Calculated properties

| compound | space group | system | method | result |
|---|---|---|---|---|
| 4H-SiC | - | titanium interstitial (Tiᵢ), 4H polytype, charge +3, spin 1/2, about Cs symmetry, nucleus: C with 4 Si at 1.77 to 1.90 Å, 3.96 Å from the atom with the most spin | hybrid DFT (HSE06) | isotropic HFCC for ¹³C 5.58 MHz; ¹³C anisotropic hyperfine parameter b (A∥ = a + 2b) 0.89 MHz; net spin within the atom's Voronoi cell 0.005 electrons; PAW-sphere s spin population of the atom 0.001 electrons; p contribution to the site's PAW-sphere spin magnetisation 0.003 electrons |
| C | Fd-3m | Cu on C's site, charge -1, spin 1, about C2v symmetry, nucleus: C with 4 C at 1.54 to 1.56 Å, 2.86 Å from the atom with the most spin, mean of 2 alike | DD-PBE0 on HSE06 geometries | isotropic HFCC for ¹³C 5.21 MHz; ¹³C anisotropic hyperfine parameter b (A∥ = a + 2b) 0.62 MHz; net spin within the atom's Voronoi cell 0.009 electrons |